At the r²SCAN+rVV10 level, a bilayer of H-WSeTe (Se-W-Te from the bottom) sliding from AbA BcB to AbA CaC stacking (bottom-up stacking notation, uppercase anions) (remark: not checked against measurements) shows an interlayer sliding barrier starting from the AbA CaC configuration of 12.39 meV per unit cell and a peak interlayer shear stress (out of AbA BcB stacking) of 464 MPa.

At the optB86b-vdW level, two WSSe layers sliding from AbA BcB to AbA CaC stacking, the top one Se-W-S and the bottom one S-W-Se from below (under a normal load of 8 GPa, stacking sequence read from the bottom, uppercase = anion) (remark: not checked against measurements; sensitive to the choice of valence shells) shows an energy barrier for interlayer sliding of 59.82 meV per unit cell, a sliding energy barrier per unit area of 6.614 meV/Å² and a max. interlayer shear stress of 1776 MPa.